Simulation summary

Ti-for-Cu substitution at the (112)[1-10] symmetric tilt grain boundary in the θ phase CuAl2 (A = 0.83 nm² per solute) was studied in RPBE (remark: not checked against measurements), where its solute binding energy at the most stable site relative to a substitutional site in bulk CuAl2, negative if bound equals -1.15 eV.